Within HISS, a Si dangling bond (backed by two Si and one Ge) near the interface of SiO2 on Si0.5Ge0.5(001) strained to Si (0.8 Å into the Si0.5Ge0.5 from interface 2, total charge 0, reaction: Si-H + HF → Si-F + H2) (remark: one path at one site in one model; the reactants have a lower arrangement; not checked against measurements) is found to have an EIS − [E(neutral passivated site) + E(HF, gas)] of 0.10 eV.
Within RPBE, a threefold-coordinated Si atom with one dangling bond and three N neighbours, near the interface between Si3N4 and the polar faces of Al0.25Ga0.75N (1.0 Å into the amorphous Si3N4 from interface 2, the N face, (000-1), of Al0.25Ga0.75N against Si3N4, total charge 0, reaction: Si-H + HF → Si-F + H2) (remark: one path at one site in one model; not checked against measurements) is found to have an EIS − [E(neutral passivated site) + E(HF, gas)] of 0.10 eV, a transition-state energy ETS referenced to the isolated neutral passivated dangling bond and HF(g) of 1.91 eV, an EFS relative to isolated neutral passivated site + HF(g) of 0.43 eV and a reaction energy for infinitely separated reactants and products of -1.08 eV.